{"compound": "MgSiO3 in non-crystalline form", "system": "one Ne atom, most favorable site in one cell, center to nearest glass atom 2.7 Å before insertion, shortest contact after insertion 2.83 Å for Ne–O, no thermal motion", "method": "r2SCAN+rVV10", "remark": "a learned potential made the glass; bonds of the glass change; counted from a lower form of the glass", "Bader charge of Ne [e]": -0.03, "largest displacement of an atom of the glass [Å]": 1.05, "strain energy of the glass [eV]": 0.00}